Calculated properties

initially clean Si(100)-p(2×2) (asymmetric dimers) with 1.7 HBr/nm² added, recoil ejection of SiBr from the surface, 1.18 nm² cell, 0 K, initial velocity along the outward normal given to the whole SiBr unit, which is anchored by 3 Si-Si bonds and whose Si sits 2.08 Å below the top atom by RPBE on r2SCAN geometries (remark: the same calculation in r2SCAN missed its lab check on differences between elements' cohesive energies) -> unrelaxed binding energy of SiBr (cost of removal as a neutral unit, all atoms fixed) 5.56 eV
amorphous indium gallium zinc oxide with an atomic ratio of In:Ga:Zn = 5:1:6, In atom (bonded to 5 O; to 6 O without the defect; 2.58 Å from the defect) at an O vacancy (charge +2; the missing O was bonded to 2 In and 2 Zn; nearest metals Zn at 2.1 Å, In at 2.2 Å, In at 2.6 Å, Zn at 2.8 Å and Zn at 3.1 Å) by LAK on r2SCAN geometries (remark: such values missed their lab check, which had only other elements; a learned potential made the glass) -> indium-115 quadrupolar coupling C_Q 229 MHz
cubic Mo3Al intermetallic in Pm-3n, osmium diffusing by the vacancy mechanism, substitutional on the Mo site, paired with V_Mo by RPBE on r2SCAN geometries (remark: not checked against measurements) -> solute–vacancy binding enthalpy at 0 K (positive when the pair is bound) 0.33 eV
adsorbate-free Cu (111) facet, Cl atom (in Cl4Ta; bonded to Ta, and to Cu of the surface; one of 3 alike) of the adsorbed product of the step TaCl5 → TaCl4* + Cl*, at a coverage of 1.14/nm² by r2SCAN on r2SCAN+rVV10 geometries (remark: the product may have lower forms) -> ground-state Bader charge of Cl -0.56 e, Bader charge of Cl with the core hole (hole charge included) -0.02 e, extra electrons in the adsorbate's Bader volumes with the core hole relative to the ground state (overestimate of charge transfer) 0.73, initial-state Cl 2p3/2 CLS range over like atoms (max − min) 0.05 eV
Al3Ti in I4/mmm, free-standing 1.33 nm diameter [110] nanowire, D022 structure, 48 atoms per repeat, as Al36Ti12 by PBEsol on rescaled r2SCAN geometries (remark: this method missed its lab check on elements' work functions) -> electron work function 4.08 eV
InGaZnO4 (amorphous, quench rate = 270 K/ps), In atom (neighbours O at 2.06, 2.12, 2.15 and 2.16 Å; nearest metal Zn at 2.82 Å; 2.1 Å from the defect) at an O vacancy with one H 3.0 Å away (charge 0; as H on metal; the missing O was bonded to 1 In, 1 Ga and 1 Zn; the metals nearest to the vacant site are Zn at 1.7 Å, In at 2.1 Å, Ga at 2.5 Å, Zn at 3.2 Å and Zn at 3.5 Å) by LAK on r2SCAN geometries (remark: a learned potential made the glass; this form is never the stable one in HSE06) -> local s spin magnetization inside the PAW sphere 0.036 electrons, p-electron spin moment of the atom within its PAW sphere 0.047 electrons, local d spin magnetization in the PAW sphere 0.021 electrons
SiHCl3* dissociation to SiCl3* and H* on the Co/Si-terminated CoSi(100) surface at a preadsorbed CO coverage of 3.4 nm⁻², in-plane cell area 1.17 nm² by optB88-vdW//rev-vdW-DF2 (remark: the same calculation in rev-vdW-DF2 missed its lab check on clean surfaces' barriers; an earlier saddle may be higher) -> ETS relative to the gas-phase reactant -0.89 eV
β-Si3N4(0001) with a mixed termination of 6.0 NH2 nm⁻² and 6.0 NH nm⁻², etch step (*N)2(*NH)Si(OH) + HF(g) + H2O(g) → (*N)2SiF(OH)···*NH2 + H2O(g) (HF adding across the Si-N back bond (to *NH), with H2O as the proton's relay), simulation cell of 1.50 nm² by rev-vdW-DF2//r2SCAN+rVV10 (remark: r2SCAN+rVV10 missed its lab check on barriers; a proton is already shared or passed in the adsorbed state) -> reaction barrier measured from the adsorbed initial state 1.33 eV
amorphous In-Ga-O with In:Ga = 1:5, O atom (bonded to 1 In and 2 Ga; 3.09 Å from the defect) at an O vacancy (charge +2; the missing O was bonded to 1 In and 2 Ga; nearest metals Ga at 2.2 Å, Ga at 2.4 Å, Ga at 2.8 Å, Ga at 2.8 Å and In at 2.9 Å) by DFT (r2SCAN) (remark: such values missed their lab check; a learned potential made the glass) -> oxygen-17 quadrupolar coupling C_Q -4.10 MHz, electric field gradient asymmetry parameter 0.82
an O vacancy with added 2 H near the interface of SiO2 on Si(001) (model 2), 1.4 Å into the amorphous SiO2 from interface 1 by TASK (remark: one site in one model; shallow levels aren't counted) -> charge state stable for all Fermi levels in the Si band gap 0.00 e
hydroxylated monoclinic ZrO2(001), with 7.5 bridging OH per nm², after adsorbing 5.6 HF per nm², 1.07 nm² cell by r2SCAN+rVV10 (remark: a lower structure may exist; a rebuilt layer, which a real surface needn't reach) -> vacuum-level shift ΔE_vac from the unmodified surface, with the slab-interior potential as reference -0.16 eV
gaseous Mo(CO)3(PF3), name: tricarbonyl(trifluorophosphine)molybdenum by binary-encounter-Bethe (BEB) theory on G0W0 levels//ωB97X-D3(BJ) (remark: not checked against measurements) -> total ionisation cross section σ_ion for 70 eV electrons 20.7 Å², total ionisation cross section σ_ion for 100 eV electrons 21.1 Å², total ionisation cross section σ_ion for 200 eV electrons 18.0 Å², total ionisation cross section σ_ion for 500 eV electrons 11.2 Å², total ionisation cross section σ_ion for 1000 eV electrons 6.99 Å²
silicon-doped TiO2 in the anatase (I41/amd) structure (Si on 6.25% of Ti sites, 1.8×10²¹ Si atoms per cm³), periodic charge-neutral doping, pristine r2SCAN lattice constants, SOC not included by LAK on r2SCAN geometries (remark: not checked against measurements) -> impurity scattering potential for electrons (rms matrix element times cell volume) at q = 0.66 Å⁻¹ and 0.12 eV from the conduction band edge 25 eV Å³
reaction Ir(hfac)(CO)2* → Ir(CO)2* + hfac* on Ir(111) precovered with 5.6 NH per nm², 1.61 nm² cell, hfac: hexafluoroacetylacetonate by harmonic transition-state theory on r2SCAN+rVV10//rev-vdW-DF2 (remark: the same calculation in rev-vdW-DF2 missed its lab check on clean surfaces' barriers; the layer has a lower arrangement that the search missed; the barrier may be too high, as the path starts above the reactants' lowest state; counts from the reactant's rearranged layer; the top may be too high, as its layer is in a higher form than the reactant's; the search may have missed a lower arrangement of the layer; may be too fast, as any rise to the separated fragments isn't counted) -> log10 of the reactive sticking coefficient at 300 °C, neglecting site blocking by the layer 0.0
reaction Ru(C6H6)(tmm)* → Ru(CH2C(CH)CH2)(C6H6)* + H* on Ru(0001) precovered with 7.5 CO per nm², 1.59 nm² cell, tmm: trimethylenemethane by harmonic transition-state theory on rev-vdW-DF2 (remark: this method missed its lab check on clean surfaces' barriers; any barrier to entering the layer is left out; may be too fast, as any rise to the separated fragments isn't counted) -> log10 of the reactive sticking coefficient at 300 °C, neglecting site blocking by the layer 0.0
SnF4(001), reaction Sn* + 4 F* + CO(g) → Sn vacancy + SnF4(CO)(g) at a top Sn atom (originally bonded to 6 F), 1.65 nm² cell by r2SCAN+rVV10 (remark: not checked against measurements) -> overall reaction energy per atom removed 4.21 eV
V_Si near the interface of SiO2 on polar 4H-SiC surfaces (interface model 3), 3.2 Å from interface 1 toward the 4H-SiC bulk, Si face (0001) of 4H-SiC in contact with SiO2, C-coordinated site, CN = 4 by hybrid DFT (HSE06) (remark: one site in one model; the defect moves or rebonds away from this site; this method missed its lab check) -> vertical charge transition level (charge +2 to +1) above the valence-band maximum of 4H-SiC 1.52 eV, reorganisation energy released in charge state +1 after vertical charge transition from +2 0.40 eV, vertical charge transition level (charge +1 to +2) above the valence-band maximum of 4H-SiC 0.69 eV, reorganisation energy released in charge state +2 after vertical charge transition from +1 0.44 eV, configuration coordinate displacement ΔQ for the +2/+1 transition 1.2 amu^½ Å
wurtzite aluminum nitride, hafnium–hydrogen defect pair (Hf_{Al}–H_{i}), charge +1, spin 1/2, about Cs symmetry, nucleus: N with 3 Al at 1.90 to 1.92 Å and 1 Hf at 2.06 Å, 2.19 Å from the atom with the most spin by r2SCAN on HSE06 geometries (remark: this charge is never the stable one; in a test radical the isotropic part was over 25% off the all-electron value) -> isotropic hyperfine parameter A_iso of ¹⁴N 8.09 MHz, ¹⁴N dipolar HFCC A_dip (A∥ = A_iso + 2A_dip) 3.06 MHz
MoP in P-6m2, O trapped at a vacancy of Mo, O next to 2 Mo and 4 P by r2SCAN+rVV10 on rescaled r2SCAN geometries (remark: not checked against measurements) -> ZPE-uncorrected E_bind(O_i–vacancy) with attraction taken as positive 0.93 eV, O–vacancy binding energy (relative to interstitial O, positive for attraction, with r2SCAN ZPE correction) 0.95 eV
reaction Me-amd* → CH3NC(CH3)NCH2* + H* on Ni/Si-terminated NiSi(010) (axes b < a < c), Me-amd: N,N'-dimethylacetamidinate by rev-vdW-DF2 (remark: this method missed its lab check; the barrier may be too low, as DFT didn't follow the whole path) -> transition-state energy relative to the adsorbed reactant 1.18 eV
amorphous In-Zn-O with In:Zn = 2:1, O atom (bonded to 3 In at 2.06 to 2.09 Å), undefected host, quenched structure no. 8 by HSE06 on r2SCAN geometries (remark: such values missed their lab check; a learned potential made the glass) -> oxygen-17 quadrupolar coupling C_Q 5.51 MHz
N2O adsorbed on bare GaN(10-10), coverage 1.01 per nm², intact by ωB97M-V//r2SCAN+rVV10 (remark: not checked against measurements) -> ΔE_ads (negative means binding) -1.30 eV
Nb adatom at a close-packed Ag(100) step by RPBE (remark: the adatom is metastable, as it's lower once it enters or rearranges the surface) -> adsorption energy difference between the foot of the step and the terrace (step minus terrace, negative if the step is favored) -0.429 eV
cubic magnesium oxide in Fm-3m, boron–fluorine defect pair (B_{Mg}–F_{O}), charge +1, spin 1/2, about Cs symmetry, nucleus: F with 5 Mg at 2.00 to 2.20 Å, part of the defect, 2.75 Å from the atom with the most spin by PBEsol on HSE06 geometries (remark: in a test radical the isotropic part was over 25% off the all-electron value) -> isotropic part of the fluorine-19 hyperfine coupling 460 MHz, anisotropic hf coupling A_aniso of ¹⁹F (A∥ = A_iso + 2A_aniso) 25.2 MHz
near-interfacial V_O in an amorphous HfO2/In2O3 bilayer, both layers amorphous, site in the amorphous HfO2 film, 2.0 Å off interface 1, bonds to 3 hafnium and 1 indium by TASK (remark: one site in one model; one charge is only metastable; a lower state of another sort isn't counted; not converged with the cell's size; a lower structure may be missing; the same calculation in HSE06 missed its lab check) -> (+2/0) charge transition level above the VBM of amorphous In2O3 2.66 eV
homogeneous gas-phase protolytic reaction between HfI4 and HBr producing HfBrI3 and HI by ωB97X-D3(BJ) -> reaction entropy ΔSr (298 K, 1 bar) 13.9 J/(mol K), ΔZPE of reaction -1.4 kJ/mol
amorphous Ga-Zn-O with Ga:Zn = 1:1, Zn atom (bonded to 5 O; 2.49 Å from the defect) at interstitial H (charge -1; as a hydroxyl; nearest metals Ga at 2.4 Å, Zn at 2.5 Å, Zn at 2.5 Å, Ga at 2.8 Å and Ga at 3.0 Å) by DFT (r2SCAN) (remark: such values missed their lab check; a learned potential made the glass; metals trap two of the electrons; the sign means little, as η is near 1) -> nuclear quadrupole coupling constant C_Q of ⁶⁷Zn 13.7 MHz, electric field gradient asymmetry parameter 0.94
Si/Ti-terminated (0001) face of Ti5Si3 with one nickel atom substituted at a top-layer silicon site by RPBE on rescaled rev-vdW-DF2 geometries (remark: the same calculation in rev-vdW-DF2 missed its lab check on pure metals) -> substitutional incorporation energy of Ni from its ferromagnetic elemental solid, with the displaced Si placed in solid Si 1.42 eV, segregation energy relative to the equivalent site 5.1 Å below the surface (negative if this site is favored) -0.13 eV
hexagonal lanthana in P-3m1, silicon–strontium defect pair (Si_{La}–Sr_{La}), charge +1, spin 1/2, about C1 symmetry, nucleus: O with 5 La at 2.61 to 2.81 Å and 3 O at 2.80 to 2.98 Å, with the most spin by hybrid DFT (HSE06) (remark: a lower, rearranged state exists) -> ¹⁷O isotropic hyperfine coupling constant -43.7 MHz, anisotropic part b of the ¹⁷O hyperfine interaction (A∥ = a_iso + 2b) -126 MHz, ¹⁷O quadrupolar coupling constant CQ -15.5 MHz, asymmetry parameter η 0.01, net spin within the atom's Voronoi cell 0.875 electrons, integrated s spin density inside the atomic PAW sphere 0.012 electrons
wurtzite cadmium sulphide, gadolinium at the cadmium position by hybrid DFT (HSE06) (remark: this method missed its lab check) -> max. stable charge state q 1 e, lower limit of the stable charge states 0.00 e
V_O–H complex near the o-Hf0.5Zr0.5O2(100)/a-SiO2 interface, depth into orthorhombic Hf0.5Zr0.5O2 from interface 2: 1.8 Å by hybrid DFT (HSE06) (remark: one site in one model; the passivant doesn't stay bonded at the defect; its depth differs with its charge; not checked against measurements) -> energy of the passivation reaction with H2 molecules (negative if exothermic), Fermi energy at mid-gap of o-phase Hf0.5Zr0.5O2 -0.89 eV
SiF3–SiH2CH3 in aqueous solution, reactant state, dash marks the bond to be attacked by B3LYP-D4/C-PCM -> interatomic distance r(Si-Si) for the bond to the departing group 2.337 Å